Computed values

According to ωB97X-D3(BJ), the encounter complex of RhCl(CO) and H<sub>2</sub>S en route to the oxidative-addition product RhH(SH)Cl(CO) in the gas phase (triplet spin state) has an entropy relative to the separated reactants at 298 K and 1 bar of -112.1 J/(mol K), a Hirshfeld charge of the first reactant fragment of -0.19 e and a net spin population on the first reactant fragment of 1.88.
At the ωB97X-D3(BJ) level, an intermediate of the gas-phase ligand exchange WHBr4 + BH3 → WH2Br3 + BH2Br (doublet, with both the old and the new bonds) shows an entropy relative to the separated reactants at 298 K and 1 bar of -163.3 J/(mol K), a d(W–B) of the additional bond between the reactants of 2.24 angstrom, a MBO(W–B) for the additional bond between reactants 1 and 2 of 0.36, a d(W–H) of the additional bond between the reactants of 1.95 angstrom, a MBO(W–H) for the additional bond between reactants 1 and 2 of 0.28 and a Hirshfeld charge of the first reactant fragment of 0.00 e.
According to ωB97X-D3(BJ), the product complex for the gas-phase ligand-exchange reaction TiF<sub>4</sub> + SiCl(CH<sub>3</sub>)<sub>3</sub> → TiClF<sub>3</sub> + SiF(CH<sub>3</sub>)<sub>3</sub> (singlet state) has an entropy relative to the separated reactants at 298 K and 1 bar of -137.6 J/(mol K) and a Hirshfeld charge of the first reactant fragment of -0.13 e.
According to ωB97X-D3(BJ), the product complex of the gas-phase protolysis Ru(acac)2(CO)2 + HI → Ru(acac)I(CO)2 + Hacac (singlet; Hacac: acetylacetone (enol), acac: acetylacetonate) has an entropy relative to the separated reactants at 298 K and 1 bar of -139.5 J/(mol K) and a Hirshfeld charge of the first reactant fragment of 0.17 e.
At the ωB97X-D3(BJ) level, the product complex for the gas-phase ligand-exchange reaction NiCl<sub>2</sub> + AlH(CH<sub>3</sub>)<sub>2</sub> → NiHCl + Al(CH<sub>3</sub>)<sub>2</sub>Cl (triplet spin state) shows an entropy relative to the separated reactants at 298 K and 1 bar of -151.2 J/(mol K), a d(Cl–Al) of the additional bond between the reactants of 2.30 angstrom, a MBO(Cl–Al) for the additional bond between reactants 1 and 2 of 0.60, a Hirshfeld charge of the first reactant fragment of 0.06 e and a net spin population on the first reactant fragment of 1.85.
According to ωB97X-D3(BJ), the reactant complex of the gas-phase reaction Mo(MeCp)(CO)(NO) + SiH3NHSiH3 → MoH(N(SiH3)2)(MeCp)(CO)(NO) (singlet; second reactant: a molecular model of an imide bridge; surface modeled: silicon nitride) has an entropy relative to the separated reactants at 298 K and 1 bar of -198.9 J/(mol K), a d(Mo–Si) of the additional bond between the reactants of 2.48 angstrom, a MBO(Mo–Si) for the additional bond between reactants 1 and 2 of 0.76, a d(Mo–H) of the additional bond between the reactants of 1.73 angstrom, a MBO(Mo–H) for the additional bond between reactants 1 and 2 of 0.60 and a Hirshfeld charge of the first reactant fragment of 0.20 e.
At the ωB97X-D3(BJ) level, the reactant complex of the gas-phase insertion Ni(tmeda)Cl2 + SiCl2 → Ni(SiCl3)(tmeda)Cl (triplet; tmeda: tetramethylethylenediamine) shows an entropy relative to the separated reactants at 298 K and 1 bar of -192.1 J/(mol K), a d(N–Si) of the additional bond between the reactants of 1.97 angstrom, a MBO(N–Si) for the additional bond between reactants 1 and 2 of 0.68, a Hirshfeld charge of the first reactant fragment of 0.00 e and a net spin population on the first reactant fragment of 1.86.
At the ωB97X-D3(BJ) level, the pre-reaction complex of the gas-phase protolysis Rh(CH<sub>3</sub>O)<sub>2</sub>F<sub>4</sub> + CH<sub>3</sub>OH → Rh(CH<sub>3</sub>O)<sub>3</sub>F<sub>3</sub> + HF (spin multiplicity 4) shows an entropy relative to the separated reactants at 298 K and 1 bar of -161.8 J/(mol K), a Hirshfeld charge of the first reactant fragment of -0.33 e and a net spin population on the first reactant fragment of 2.01.
At the ωB97X-D3(BJ) level, the reactant complex of the gas-phase ligand exchange Ru(MeCp)2 + AlCl3 → Ru(MeCp)Cl + Al(MeCp)Cl2 (singlet) shows an entropy relative to the separated reactants at 298 K and 1 bar of -163.1 J/(mol K) and a Hirshfeld charge of the first reactant fragment of 0.32 e.
According to ωB97X-D3(BJ), the product complex of the gas-phase abstraction YCl3 + SiCl3 → YCl2 + SiCl4 (doublet) has an entropy relative to the separated reactants at 298 K and 1 bar of -165.3 J/(mol K), a Y-Cl distance (shortest additional bond between the two reactants) of 2.56 Å, a Y-Cl Mayer bond order (shortest additional bond between the two reactants) of 0.66, a Y-Cl distance (longest additional bond between the two reactants) of 2.83 Å, a Hirshfeld charge of the first reactant fragment of -0.11 e and a net spin population on the first reactant fragment of 0.18.
At the ωB97X-D3(BJ) level, the product complex (PC) for ReF<sub>6</sub> + N<sub>2</sub>H<sub>4</sub> → Re(NH<sub>2</sub>NH)F<sub>5</sub> + HF (protolysis, gas phase) (S = 1/2) (remark: spin-contaminated) shows an entropy relative to the separated reactants at 298 K and 1 bar of -131.1 J/(mol K), a Hirshfeld charge of the first reactant fragment of -0.52 e and a net spin population on the first reactant fragment of 1.72.
According to ωB97X-D3(BJ), the reactant complex of the gas-phase ligand exchange TiH2Br2 + BH3 → TiH3Br + BH2Br (singlet) has an entropy relative to the separated reactants at 298 K and 1 bar of -148.6 J/(mol K), a d(Ti–B) of the additional bond between the reactants of 2.10 angstrom, a MBO(Ti–B) for the additional bond between reactants 1 and 2 of 0.66, a d(Ti–H) of the additional bond between the reactants of 1.95 angstrom, a MBO(Ti–H) for the additional bond between reactants 1 and 2 of 0.28 and a d(H–B) of the additional bond between the reactants of 1.25 angstrom.